{"formula": "SiI3 on the (321) surface of molybdenum", "xc": "rev-vdW-DF2", "remark": "this method missed its lab check; some starts fell apart, so it may be short-lived", "formation energy (against HI(g), SiH4(g) and H2(g)) [eV]": -4.90}
{"formula": "atomic O on O-precovered Rh(111) (10.2 O/nm²)", "case": "surface cell area 1.57 nm²", "xc": "optB88-vdW//rev-vdW-DF2", "remark": "the same calculation in rev-vdW-DF2 missed its lab check on clean surfaces", "formation energy (against H2O(g) and H2(g)) [eV]": 1.11}
{"formula": "RuO(CH2CHCHCH2) adsorbed on Ru(0001)", "xc": "optB88-vdW//rev-vdW-DF2", "remark": "the same calculation in rev-vdW-DF2 missed its lab check", "formation energy (against Ru(s), CH4(g), H2O(g) and H2(g)) [eV]": 3.34}
{"formula": "Cl_i in a-In-Ga-Zn-O (In:Ga:Zn = 2:3:1)", "case": "EF = E_CBM, with respect to ½Cl2, site geometry at charge -1: chloride ion, d(Cl–In) = 2.54 Å, d(Cl–Ga) = 2.56 Å", "xc": "DFT-HSE06", "remark": "a learned potential made the glass; not checked against measurements; one site in one model", "formation energy (charge -1) [eV]": -0.89}
{"formula": "Al(CH3CH(CH2)CH3)2 adspecies on the (110) surface of Al/Ir-terminated IrAl", "xc": "optB88-vdW//rev-vdW-DF2", "remark": "the same calculation in rev-vdW-DF2 missed its lab check", "formation energy (against Al(s), CH4(g) and H2(g)) [eV]": 2.66}
{"formula": "F on O's site in amorphous InGaZnO4 (cooled at 270 K/ps)", "case": "at an O site originally bonded to Ga at 1.87 Å, Zn at 2.03 Å, Zn at 2.05 Å, In at 2.26 Å, Fermi level at the conduction band minimum, against ½F2 and ½O2", "xc": "HISS", "remark": "a learned potential made the glass; not checked against measurements; one site in one model; includes a lasting rearrangement of the glass", "formation energy (charge +1) [eV]": -0.04, "formation energy (charge -1) [eV]": 0.09}
{"formula": "CHCHCHCH/TiN(100) with mixed N/Ti termination", "xc": "rev-vdW-DF2", "remark": "this method missed its lab check", "formation energy (against CH4(g) and H2(g)) [eV]": 5.72}
{"formula": "F_O in amorphous In-Ga-Zn-O (In:Ga:Zn = 10:1:1)", "case": "O site originally coordinated by Zn (2.03 Å) and three In (2.13, 2.16, 2.37 Å), EF at the CBM, referenced to ½F2 and ½O2", "xc": "DFT-r2SCAN", "remark": "a learned potential made the glass; not checked against measurements; one site in one model; in a larger cell the conduction band may take its electrons", "formation energy (charge -1) [eV]": 0.18}
{"formula": "BBB* on the Si-terminated RhSi(011) surface (MnP structure type, axes b < a < c)", "xc": "optB88-vdW//rev-vdW-DF2", "remark": "the same calculation in rev-vdW-DF2 missed its lab check", "formation energy (against BH3(g) and H2(g)) [eV]": -0.87}
{"formula": "adsorbed SiF2I on Si-terminated CoSi2(111)", "xc": "rev-vdW-DF2", "remark": "this method missed its lab check", "formation energy (against HF(g), SiH4(g), HI(g) and H2(g)) [eV]": -4.22}
{"formula": "MoCpN adsorbed on Mo/N-terminated β-Mo2N(001)", "xc": "RPBE//rev-vdW-DF2", "remark": "the same calculation in rev-vdW-DF2 missed its lab check", "formation energy (against Mo(s), CH4(g), NH3(g) and H2(g)) [eV]": 6.43}
{"formula": "Cl_O in amorphous In-Ga-Zn-O (In:Ga:Zn = 3:2:1)", "case": "original O coordination: 1 Ga at 1.88 Å, 1 Zn at 1.98 Å, 2 In at 2.36 and 2.58 Å, electron chemical potential at the CBM, referred to half a molecule each of Cl2 and O2", "xc": "DFT-HSE06", "remark": "a learned potential made the glass; not checked against measurements; one site in one model", "formation energy (charge +1) [eV]": 1.24}
{"formula": "CH2CHCCH2 on the (211) surface of iridium", "xc": "RPBE//rev-vdW-DF2", "remark": "the same calculation in rev-vdW-DF2 missed its lab check", "formation energy (against CH4(g) and H2(g)) [eV]": 3.82}
{"formula": "CH3N on CsCl-type RuSi(110) terminated by both Ru and Si", "xc": "r2SCAN+rVV10//rev-vdW-DF2", "remark": "the same calculation in rev-vdW-DF2 missed its lab check", "formation energy (against CH4(g), NH3(g) and H2(g)) [eV]": 0.69}
{"formula": "Al(CH3)3F on the (110) surface of tungsten", "xc": "r2SCAN+rVV10//rev-vdW-DF2", "remark": "the same calculation in rev-vdW-DF2 missed its lab check; a pose with a barely broken bond is lower; some starts fell apart, so it may be short-lived", "formation energy (against Al(s), CH4(g), HF(g) and H2(g)) [eV]": -1.19}
{"formula": "F_O in amorphous In-Ga-Zn-O (In:Ga:Zn = 2:1:3)", "case": "in place of an O atom that was bonded to Zn at 1.85 and 2.10 Å and In at 2.15 Å, Fermi level at the bottom of the conduction band, with 1/2 F2 and 1/2 O2 as references", "xc": "HSE06 (relaxed in HSE06)", "remark": "a learned potential made the glass; not checked against measurements; one site in one model", "formation energy (charge +1) [eV]": -1.91}